DFT results

rhombohedral Cs$_3$K$_2$AgSb$_2$ (R$\bar{3}$m), Cd atom occupying an Ag lattice site, 1 in 4; DFT-PBEsol (remark: doubtful); net spin moment of the cell: 0.241 μB; largest spin moment on one atom: 0.018 μB
TiCl2, sheet; DFT-r2SCAN; electron affinity: 3.34 eV
(001) rocksalt NaH surface, 9.6 Å film; DFT (LDA); ionization potential: 4.30 eV
orthorhombic Sc$_5$Bi$_3$O$_4$S$_8$ (Imm2); r²SCAN+D3(BJ); energy of mixing from Bi2OS2 and Sc2OS2 in the P4/nmm structure: 66.07 meV/atom
cubic NbC, Bi atom occupying a Nb lattice site, 1 in 16; WC; density of states within about 0.4 eV of the Fermi level: 0.336 states/eV per atom
ordered ZrS$_{1.75}$Se$_{0.25}$, P atom occupying a S lattice site (site 3 of 3) in a sheet, 1 in 21; DFT (LDA) (remark: doubtful); work function: 6.61 eV
MgScRhPt (F-43m); PET-MAD-S 1.6 (machine-learned potential); volume: 15.9 Å³/atom
La2PdNiCu (P21/m), (010) surface, 8.3 Å film; DFT-r2SCAN; mean distance to the nearest neighbour: 2.618 Å; distance between the film's outermost nuclei: 6.622 Å; shortest distance between two atoms: 2.396 Å
rhombohedral BaTiO$_3$, Mg atom occupying a Ti lattice site, 1 in 7; LAK; net spin moment of the cell: 2 μB; largest spin moment on one atom: 0.113 μB
triclinic BiTaO$_4$ (P$\bar{1}$), Ge atom occupying a Bi lattice site (site 2 of 2), 1 in 4; DFT-PBEsol; net spin moment of the cell: 1 μB; largest spin moment on one atom: 0.199 μB
rhombohedral CuGeAsS (R3m); DFT-r2SCAN; formation energy: -0.28 eV/atom
Ta12MoW5 (P-1), far pair; HSE03 (remark: doubtful: it includes the strain energy of another functional's geometry); interaction energy of the pair (negative for attraction): -0.007 eV